## PbSnTe$_{2}$ (space group C2/m, monoclinic)
HSE06 results
calculated E$_{g}$: 0.52 eV

## HfVO$_{4}$ (space group Pmmm, orthorhombic)
PBEsol results
remark: without LO-TO splitting
highest-frequency Γ mode without LO–TO splitting: 863 cm-1

## CdZn3S3Se (space group Cm), neutral O interstitial, 32-atom cell, from the pure elements
r²SCAN+D3(BJ)-ATM results
formation enthalpy: 0.15 eV

## Ta$_{3}$W$_{5}$ (space group Im$\bar{3}$m, cubic)
PBEsol results
V/N: 16.3 Å³ per atom

## CsHgBiF$_{6}$ (space group P312, trigonal)
LDA results
remark: doubtful: it includes the strain energy of another functional's geometry
formation energy from the elements: -2.39 eV/atom

## CuGeNO (space group Pmc2$_{1}$, orthorhombic)
r2SCAN results
V/N: 13.2 Å³ per atom

## Ta2W4Mo (space group Cm), (010) surface, 11.2 Å film
HSE06 results
workfunction: 4.83 eV

## Nb$_{2}$Ni$_{7}$ (space group C2/m, monoclinic)
PBEsol results
formation energy from the elements: -0.29 eV/atom